{"compound": "NiZnGa", "space_group": "Pmmm", "method": "AM05", "near-Fermi-level density of states (DOS, window half-width ≈ 0.2 eV) [states/eV per atom]": 0.377, "⟨vF⟩ [10⁵ m/s]": 7.102}
{"compound": "Sc₂TiZn", "space_group": "P4/mmm", "method": "HSE06", "elastic stiffness c13 [GPa]": 62.71, "elastic stiffness c33 [GPa]": 116.9, "elastic stiffness c44 [GPa]": 87.10, "Poisson's ratio from the Hill-averaged bulk and shear moduli": 0.217, "longitudinal sound velocity vl (polycrystalline) [km/s]": 6.003, "transverse sound velocity vt of the polycrystalline aggregate [km/s]": 3.610}
{"compound": "CsLiHfBr4Cl2", "space_group": "C2", "method": "HSE06", "computed Eg (direct) [eV]": 4.776}
{"compound": "ordered Hg₀.₂₅Zn₀.₂₅Cd₀.₅Te", "space_group": "Pmm2", "method": "Stillinger-Weber (force field)", "bulk modulus B [GPa]": 45}